{"compound": "monoclinic technetium(IV) oxide", "method": "r²SCAN", "electron density of states mass [m_e]": 6.2, "effective density of conduction states at 300 K [per cm³]": 3.9e+20, "distance to the next conduction band of its spin [eV]": 0.00, "hole mass [m_e]": 2.1, "hole density of states mass [m_e]": 4.4, "effective density of valence states at 300 K [per cm³]": 2.3e+20}
{"compound": "Ce3 N8 Np1 Sr3", "space_group": "R3̄m, rhombohedral", "method": "r²SCAN", "electron density of states mass [m_e]": 11, "effective density of conduction states at 300 K [per cm³]": 9.6e+20, "distance to the next conduction band of its spin [eV]": 0.00, "hole density of states mass [m_e]": 16, "effective density of valence states at 300 K [per cm³]": 1.5e+21, "distance to the next valence band of its spin [eV]": 0.29}
{"compound": "Al1 H6 Mg1 Rb1", "space_group": "Imma, orthorhombic", "method": "r²SCAN", "electron density of states mass [m_e]": 0.46, "effective density of conduction states at 300 K [per cm³]": 7.8e+18, "distance to the next conduction band [eV]": 1.10, "hole mass [m_e]": 1.1, "hole density of states mass [m_e]": 1.4, "effective density of valence states at 300 K [per cm³]": 4e+19}
{"compound": "Ag1 I3 O9 Pd1", "space_group": "P1̄, triclinic", "method": "r²SCAN", "electron density of states mass [m_e]": 5.6, "effective density of conduction states at 300 K [per cm³]": 3.3e+20, "distance to the next conduction band [eV]": 0.17, "hole mass [m_e]": 11, "hole density of states mass [m_e]": 7.5, "effective density of valence states at 300 K [per cm³]": 5.1e+20}